formula; case; theory; theoretical widest gap near the Fermi level [eV]; theoretical gap between filled and empty levels [eV]
Sr2PbO4-type SnCd2O4; Ga substitutional on Cd, 1 of 8 replaced; DFT-PBEsol; 0.262; 0.000